monoclinic CrAs2 in C2/m, #12
functional: v2-sregTM
calculated band gap E_g: 0.0 eV

monoclinic TaNi2Te3 in P21/m, #11, 2D form, 2-layer
functional: r2SCAN+rVV10
calculated band gap E_g: 0.0 eV

orthorhombic SrAg2InGa in Imm2, #44, (010)-oriented surface, thickness t = 8.9 Å
functional: hybrid DFT (HSE06)
calculated band gap E_g: 0.0 eV

tetragonal CaMgGa2Al in I-4m2, #119, (100)-oriented surface, thickness t = 8.5 Å
functional: hybrid DFT (HSE06)
calculated band gap E_g: 0.0 eV

tetragonal Ag2Sn in I4/mmm, #139, (100)-oriented surface, thickness t = 7.3 Å
functional: hybrid DFT (HSE06)
calculated band gap E_g: 0.0 eV

tetragonal LaRu2SiAs in I4mm, #107, (100)-oriented surface, thickness t = 10.5 Å
functional: DFT (r2SCAN)
calculated band gap E_g: 0.0 eV

tetragonal AlZrTaO6 in P42nm, #102, (100)-oriented surface, thickness t = 4.7 Å
functional: hybrid DFT (HSE06)
calculated band gap E_g: 5.3 eV

CoPt5 in Cmmm
functional: HSE03
calculated band gap E_g: 0.0 eV

tetragonal ordered Hf0.25Zr0.75N in P4/mmm, #123, (110)-oriented surface, thickness t = 4.5 Å
functional: hybrid DFT (HSE06)
calculated band gap E_g: 0.0 eV

monoclinic In3GaAl6As6Sb4 in C2, #5
functional: DFT (PBEsol)
calculated band gap E_g: 0.7 eV

monoclinic RbTlO in C2/m, #12, (110)-oriented surface, thickness t = 10.6 Å
functional: hybrid DFT (HSE06)
calculated band gap E_g: 2.1 eV

NaAlI4 in I-4
functional: hybrid DFT (HSE06)
calculated band gap E_g: 4.8 eV